DFT (r2SCAN) run on SnIn3Li6 (space group P21/m) finished: magnetic moment = 0.00 μB per atom